First-principles data

PSeCl (P21/m); rev-vdW-DF2; cell volume per atom 22.8 A^3/atom
monoclinic C16H24Br4CuN2 (C2), on the lattice of C16H24Cl4CuN2; N12; net magnetization 0.02 μB per atom
tetragonal UFe2Si2 (I4/mmm), +2.25% biaxial strain in the (001) plane, other dimensions held; PBEsol (remark: without LO-TO splitting); highest phonon wavenumber at q = 0 (without LO–TO splitting) 452 cm^-1
cubic Nb6NiAg (Pm-3); r2SCAN; crystal density 8.811 g/cm³; mean distance to the closest neighbouring atom 2.599 angstrom; cell parameter a 5.148 angstrom; mean distance between the silver site and the 12 closest atoms 2.893 angstrom